Calculated properties

| compound | theory | spacing [Å] |
|---|---|---|
| Cu(001)/rock salt-type CaO(001) | r2SCAN+rVV10 | 2.50 |